Calculated properties

When Ca9Sn2GeO3 (P-3m1) is calculated with DFT (LDA) (remark: doubtful: it includes the strain energy of another functional's geometry), the formation energy is -1.81 eV per atom.
When Ca4 O12 S1 Se3 (Pm) is calculated with MACE-MPA-0 (machine-learned potential), the formation energy is -2.10 eV per atom.